First-principles data

| Compound | Space group | Case | Theory | Remark | Result |
|---|---|---|---|---|---|
| Ti2Te | I4/mmm | (110) surface, 12.3 Å film | r2SCAN+SOC | - | density of states within about 0.2 eV of the Fermi level 1.108 states/eV per atom |
| (001)-oriented intermetallic RuRh4 surface | I4/m, #87 | thickness t = 5.7 Å | mBEEF | - | density of states within about 0.2 eV of the Fermi level 1.415 states/eV per atom |
| Ti5GeSb2 | I4/mcm | (101) surface, 4.6 Å film | BEEF-vdW | - | density of states within about 0.2 eV of the Fermi level 1.353 states/eV per atom |
| Pb2HfRuO6 (lead hafnium ruthenium oxide) | I4/m, #87 | (100) face, thickness t = 11.3 Å | PBEsol | - | density of states within about 0.2 eV of the Fermi level 0.263 states/eV per atom; spin polarisation near the Fermi level -75.13 %; largest spin moment on one atom 1.082 μB |
| intermetallic MgPtIn | I4mm, #107 | - | PBEsol | - | density of states within about 0.2 eV of the Fermi level 0.297 states/eV per atom; mean Fermi velocity 8.671 10⁵ m/s; shear modulus (Hill average) 35.12 GPa; Young's modulus (Hill average) 95.02 GPa; elastic constant C11 124.1 GPa; elastic constant C12 110.8 GPa |
| (100)-oriented intermetallic Co2AgCu surface | I4/mmm, #139 | thickness t = 8.9 Å | LDA | doubtful | density of states within about 0.2 eV of the Fermi level 1.360 states/eV per atom; spin polarisation near the Fermi level -77.85 % |
| Ta4Nb5 | I4/mmm | (100) surface, 14.7 Å film | r2SCAN | - | density of states within about 0.2 eV of the Fermi level 0.965 states/eV per atom |
| Mg4IrCu | P4/mmm | (101) surface, 9.1 Å film | r2SCAN+SOC | - | density of states within about 0.2 eV of the Fermi level 0.388 states/eV per atom |
| (11-20)-oriented Zr3NbC2N2 surface | R-3m, #166 | thickness t = 8.1 Å | PBEsol | - | density of states within about 0.2 eV of the Fermi level 0.370 states/eV per atom |
| (10-10)-oriented intermetallic Pt3Cu2 surface | P-3m1, #164 | thickness t = 9.4 Å | HSE06 | - | density of states within about 0.2 eV of the Fermi level 0.451 states/eV per atom |
| intermetallic TmIn3 | Pm-3m, #221 | - | PBEsol | - | density of states within about 0.2 eV of the Fermi level 3.002 states/eV per atom; mean Fermi velocity 1.177 10⁵ m/s; spin polarisation near the Fermi level -87.31 %; largest spin moment on one atom 1.256 μB |
| MnAl | Pmma | (100) surface, 21.3 Å film | PBEsol | - | density of states within about 0.2 eV of the Fermi level 0.681 states/eV per atom; spin polarisation near the Fermi level -34.26 %; largest spin moment on one atom 2.737 μB |
| Nb5Te | Cmmm | (010) surface, 6.9 Å film | PBEsol | - | density of states within about 0.2 eV of the Fermi level 1.393 states/eV per atom |
| intermetallic Sr2PtZn | Amm2, #38 | - | PBEsol | - | density of states within about 0.2 eV of the Fermi level 0.561 states/eV per atom; mean Fermi velocity 4.581 10⁵ m/s; shear modulus (Hill average) 19.57 GPa; Young's modulus (Hill average) 50.17 GPa; Poisson's ratio (Hill average) 0.282; longitudinal speed of sound in a polycrystal 3.136 km/s |
| (110)-oriented intermetallic BaSr2Ca3 surface | P4/mmm, #123 | thickness t = 6.5 Å | r2SCAN | - | density of states within about 0.2 eV of the Fermi level 1.472 states/eV per atom |
| (10-10)-oriented intermetallic Au2Ag7 surface | P-62m, #189 | thickness t = 13.7 Å | HSE06 | - | density of states within about 0.2 eV of the Fermi level 0.261 states/eV per atom |
| Nb2C (niobium carbide) | P-3m1, #164 | (10-10) face, thickness t = 5.4 Å | PBEsol | - | density of states within about 0.2 eV of the Fermi level 1.043 states/eV per atom |
| HfNi2Si2 | I4/mmm | (100) surface, 5.6 Å film | PBEsol | - | density of states within about 0.2 eV of the Fermi level 0.765 states/eV per atom |
| CoNiW2P4 (cobalt nickel tungsten phosphide) | P-3m1, #164 | - | HSE06 | - | density of states within about 0.2 eV of the Fermi level 0.242 states/eV per atom |
| Ni2Al5 | C2/c | (001) surface, 6.6 Å film | r2SCAN | - | density of states within about 0.2 eV of the Fermi level 0.402 states/eV per atom |
| ZrTiSe2Te2 | Pm | sheet, 2 layers | r2SCAN | - | density of states within about 0.2 eV of the Fermi level 0.212 states/eV per atom |
| TiF (titanium fluoride) | R-3m, #166 | - | LDA | - | density of states within about 0.2 eV of the Fermi level 0.340 states/eV per atom; mean Fermi velocity 1.613 10⁵ m/s |
| intermetallic PdNi4 | I4/m, #87 | - | PBEsol | - | density of states within about 0.2 eV of the Fermi level 1.641 states/eV per atom; spin polarisation near the Fermi level -80.98 %; shear modulus (Hill average) 90.74 GPa; Young's modulus (Hill average) 239.4 GPa; elastic constant C11 324.1 GPa; elastic constant C12 152.0 GPa |
| intermetallic Sc2Zn2Sn | - | (100) film, ~10 Å thick, indexed on the ordered crystal's axes, outermost Sc replaced by Hf | LDA | - | density of states within about 0.2 eV of the Fermi level 0.799 states/eV per atom |
| L12 TbTl3 | - | - | LDA+U | not the ground state; doubtful: the cells may be in different spin or electronic states, so their differences needn't come from the stated change | density of states within about 0.2 eV of the Fermi level 1.983 states/eV per atom; spin polarisation near the Fermi level -78.77 %; largest spin moment on one atom 5.838 μB |
| PdSe2 | - | (11-20) film, about 8 Å thick | HISS | - | density of states within about 0.2 eV of the Fermi level 0.318 states/eV per atom |
| intermetallic CoPdAu2Sn4 | C2/m, #12 | - | PBEsol | - | density of states within about 0.2 eV of the Fermi level 0.505 states/eV per atom; shear modulus (Hill average) 35.83 GPa; Young's modulus (Hill average) 97.33 GPa; Poisson's ratio (Hill average) 0.358; longitudinal speed of sound in a polycrystal 3.881 km/s; transverse speed of sound in a polycrystal 1.823 km/s |
| AgAl | C2/m | (100) surface, 4.1 Å film | PBEsol | doubtful | density of states within about 0.2 eV of the Fermi level 0.475 states/eV per atom |
| V3Cr | P4/mmm | - | r2SCAN | - | density of states within about 0.2 eV of the Fermi level 1.410 states/eV per atom; mean Fermi velocity 3.678 10⁵ m/s |
| TiAl8 | I4/mmm | (001) surface, 5.8 Å film | GAM | doubtful | density of states within about 0.2 eV of the Fermi level 0.641 states/eV per atom |
| Mg2Sc3Cu | P4/mmm | - | LDA | - | density of states within about 0.2 eV of the Fermi level 1.015 states/eV per atom |
| Zr4ZnIn | C2/m | (110) surface, 10.9 Å film | PBEsol | - | density of states within about 0.2 eV of the Fermi level 0.859 states/eV per atom |